DFT results

crystal; symmetry; theory; remark; result
Ca2CdI6; C2/m, #12; rVV10; -; "hole mass (harmonic mean over directions) 0.576 m_e; shear modulus (Hill average) 8.30 GPa; Young's modulus (Hill average) 21.46 GPa; Poisson's ratio (Hill average) 0.293"
Ga5P3As2; Imm2, #44; r²SCAN; -; hole mass (harmonic mean over directions) 0.208 m_e
Mg2PbSiP4; I-4; GGA-PBEsol; -; "hole mass (harmonic mean over directions) 0.297 m_e; shear modulus (Hill average) 26.64 GPa; Young's modulus (Hill average) 70.08 GPa; highest zone-centre vibration of the computed cell 459.2 cm⁻¹; energy of mixing from MgSiP2 and MgPbP2 in the I-42d structure 2.895 meV/atom; Poisson's ratio (Hill average) 0.315"
AlGaSbAs; Cmmm, #65; mTASK; -; hole mass (harmonic mean over directions) 0.246 m_e
Hg3Zn2Te5; C2, #5; r2SCAN+D3(BJ); -; hole mass (harmonic mean over directions) 0.091 m_e
Na5H4F; C2/m; WC; -; hole mass (harmonic mean over directions) 1.625 m_e
CsMgKTe2; C2/m, #12; GGA-PBEsol; doubtful; hole mass (harmonic mean over directions) 1.105 m_e
Ag2InGaGeO6; C2; WC; -; "hole mass (harmonic mean over directions) 1.655 m_e; energy of mixing from Ag2In2GeO6 and Ag2Ga2GeO6 in the C2/m structure 12.98 meV/atom"